DFT results

r2SCAN+rVV10 gives Ba2SnTe2S2 in P21/m (at 600 K) a third-order force as a percentage of the second-order force for classical thermal displacements of 29, a percentage of the inverse lifetime of heat-carrying phonons due to four-phonon collisions of 23 and a percentage contribution of tunneling to thermal conductivity of 31.
r2SCAN predicts that BeZnGe2As4 in I-42m (at 600 K) has a third-order force as a percentage of the second-order force for classical thermal displacements of 23, a percentage of the inverse lifetime of heat-carrying phonons due to four-phonon collisions of 15 and a percentage contribution of tunneling to thermal conductivity of 1.
r2SCAN gives monoclinic Ba2Gd2Si4O13 in C2/c, no. 15 (at T = 600 K) a third-order force as a percentage of the second-order force for classical thermal displacements of 20, a percentage of the inverse lifetime of heat-carrying phonons due to four-phonon collisions of 12 and a percentage contribution of tunneling to thermal conductivity of 32.
r2SCAN gives tetragonal Ag2AlBS4 in I-4, no. 82 (at T = 300 K) a third-order force as a percentage of the second-order force for classical thermal displacements of 18, a percentage of the inverse lifetime of heat-carrying phonons due to four-phonon collisions of 28 and a percentage contribution of tunneling to thermal conductivity of 15.
r2SCAN predicts that hexagonal Y3CuSnS7 in P63, no. 173 (at T = 600 K) has a third-order force as a percentage of the second-order force for classical thermal displacements of 25, a percentage of the inverse lifetime of heat-carrying phonons due to four-phonon collisions of 15 and a percentage contribution of tunneling to thermal conductivity of 37.
r2SCAN+rVV10 gives cubic Pr3Au3Bi4 in I-43d, no. 220 (at T = 300 K) a third-order force as a percentage of the second-order force for classical thermal displacements of 20, a percentage of the inverse lifetime of heat-carrying phonons due to four-phonon collisions of 4 and a percentage contribution of tunneling to thermal conductivity of 9.
r2SCAN predicts that tetragonal Ta4N5 in I4/m, no. 87 (at T = 600 K) has a third-order force as a percentage of the second-order force for classical thermal displacements of 19, a percentage of the inverse lifetime of heat-carrying phonons due to four-phonon collisions of 14 and a percentage contribution of tunneling to thermal conductivity of 4.
r2SCAN predicts that cubic perovskite BaNbO3 in Pm-3m, no. 221 (at T = 300 K) has a third-order force as a percentage of the second-order force for classical thermal displacements of 13, a percentage of the inverse lifetime of heat-carrying phonons due to four-phonon collisions of 3 and a percentage contribution of tunneling to thermal conductivity of 1.
r2SCAN gives orthorhombic Na2Zn2Si2O7 in Ama2, no. 40 (at T = 600 K) a third-order force as a percentage of the second-order force for classical thermal displacements of 22, a percentage of the inverse lifetime of heat-carrying phonons due to four-phonon collisions of 25 and a percentage contribution of tunneling to thermal conductivity of 37.
r2SCAN+U predicts that O'3-NaNiO2 in C2/m (at 600 K) has a third-order force as a percentage of the second-order force for classical thermal displacements of 21, a percentage of the inverse lifetime of heat-carrying phonons due to four-phonon collisions of 14 and a percentage contribution of tunneling to thermal conductivity of 5.
r2SCAN gives orthorhombic Ca5Sn2P6 in Pbam, no. 55 (at T = 600 K) a third-order force as a percentage of the second-order force for classical thermal displacements of 27, a percentage of the inverse lifetime of heat-carrying phonons due to four-phonon collisions of 12 and a percentage contribution of tunneling to thermal conductivity of 25.
r2SCAN gives orthorhombic Y2TiO5 in Pnma (at 300 K) a third-order force as a percentage of the second-order force for classical thermal displacements of 14, a percentage of the inverse lifetime of heat-carrying phonons due to four-phonon collisions of 3 and a percentage contribution of tunneling to thermal conductivity of 7.